First-principles data

We ran r2SCAN+rVV10 on Ge3Sb16Se30 in No. 156 (orbitals: Ge Sb Se) and found that its share of Ge s at the top of a free layer's filled states is 0.00 %, its share of Ge p at the top of a free layer's filled states is 0.00 %, its share of Sb s at the top of a free layer's filled states is 18 %, its share of Sb p at the top of a free layer's filled states is 3 %, its share of Se s at the top of a free layer's filled states is 0.00 % and its share of Se p at the top of a free layer's filled states is 76 %.